Calculations on a surface Ga atom (bonded to 3 As, and to O of the adsorbate; 0.5 Å below the adsorbate-free surface's top heavy atom) beside intact adsorbed hexafluoroacetylacetone (enol) on bare In0.5Ga0.5As(110) (coverage 0.69 per nm²) with HSE06 ΔSCF on r²SCAN+rVV10 geometries (remark: its lab check passed, but had no case like this; the alloy is an ordered stand-in) yield a ΔBE(Ga 2p3/2) vs. the substrate peak of -0.20 eV.